First-principles data

When bismuth ruthenium aluminum oxide (BiRuAl2O6) (R3, no. 146) is calculated with PET-OMat-S (machine-learned potential), the isotropic shear modulus μ (Hill approximation) is 75.21 GPa, the E_VRH is 195.8 GPa, the stiffness matrix element C11 is 307.5 GPa, the stiffness matrix element C12 is 140.0 GPa, the stiffness matrix element C13 is 91.80 GPa and the stiffness matrix element C33 is 239.8 GPa. When hafnium zirconium niobium sulfide (HfZrNb2S8) (C2/m, no. 12) is calculated with PET-OMAD-S (machine-learned potential), the isotropic shear modulus μ (Hill approximation) is 29.35 GPa, the E_VRH is 73.25 GPa, the Poisson's ratio (Voigt–Reuss–Hill average) is 0.248, the longitudinal acoustic velocity (polycrystalline average) is 4.237 km/s, the transverse wave speed c_T in a polycrystalline solid is 2.454 km/s and the elastic Debye temperature θ_D is 297.7 K. When beta-InSe (P6_3/mmc, no. 194) is calculated with revPBE+D3(BJ), the isotropic shear modulus μ (Hill approximation) is 15.74 GPa, the E_VRH is 40.30 GPa, the stiffness matrix element C11 is 64.88 GPa, the stiffness matrix element C12 is 22.58 GPa and the stiffness matrix element C13 is 16.33 GPa. We ran SevenNet-l3i5 (machine-learned potential) on scandium gallium oxide (ScGaO3) (C2/m, no. 12) and found that its isotropic shear modulus μ (Hill approximation) is 63.47 GPa and its E_VRH is 166.1 GPa. When TiMo3S8 (P-6m2) is calculated with GFN1-xTB (tight binding) (remark: doubtful: it relaxed to a cell whose proportions differ from the given one's by over 8%), the isotropic shear modulus μ (Hill approximation) is 20.87 GPa, the E_VRH is 55.43 GPa, the stiffness matrix element C11 is 143.7 GPa, the stiffness matrix element C12 is 46.78 GPa and the stiffness matrix element C13 is 13.34 GPa. When indium gallium aluminum arsenide (InGaAlAs3) (P3m1, no. 156) is calculated with PET-MAD-S 1.6 (machine-learned potential), the isotropic shear modulus μ (Hill approximation) is 33.38 GPa, the E_VRH is 84.85 GPa, the stiffness matrix element C11 is 111.3 GPa, the stiffness matrix element C12 is 38.51 GPa, the stiffness matrix element C13 is 33.05 GPa and the stiffness matrix element C33 is 123.9 GPa. When Zn2Cd2S3Te (P3m1, no. 156) is calculated with PBE+D3 (remark: doubtful), the isotropic shear modulus μ (Hill approximation) is 12.97 GPa, the E_VRH is 36.19 GPa, the stiffness matrix element C11 is 74.31 GPa, the stiffness matrix element C12 is 49.76 GPa, the stiffness matrix element C13 is 38.85 GPa and the stiffness matrix element C33 is 116.4 GPa. When mercury zinc sulfide (HgZnS2) (P3m1, no. 156) is calculated with Stillinger-Weber (force field), the isotropic shear modulus μ (Hill approximation) is 28.10 GPa, the E_VRH is 76.09 GPa, the stiffness matrix element C11 is 130.3 GPa, the stiffness matrix element C12 is 67.37 GPa, the stiffness matrix element C13 is 63.93 GPa and the stiffness matrix element C33 is 130.1 GPa.